Compound & System & Theory & Remark & Result \\
\hline
V_O + NH complex near the a-HfO2/a-InGaZn4O7 interface & 0.2 Å into the a-HfO2 from interface 1 & TASK & one site in one model; shallow levels aren't counted; the passivant doesn't stay bonded at the defect; the defect moves or rebonds away from this site; a nearby site is lower; a lower state of another sort isn't counted; includes a wider rearrangement of the stack; its depth differs with its charge & stable charge with the Fermi level at the VBM of amorphous InGaZn4O7 5 e \\
O_i point defect near the interface of a-Al2O3 on a-InGaZn4O7 & 4.3 Å into the amorphous InGaZn4O7 from interface 1, bonded to 1 Ga + 1 In + 2 Zn at charge 0, bonded to 2 Al + 1 In + 1 Zn at charge -2 & TASK & one site in one model; shallow levels aren't counted; includes a wider rearrangement of the stack; the defect moves or rebonds away from this site; its depth differs with its charge & stable charge with the Fermi level at the VBM of amorphous InGaZn4O7 0.00 e; stable charge with the Fermi level at the CBM of amorphous InGaZn4O7 -2 e \\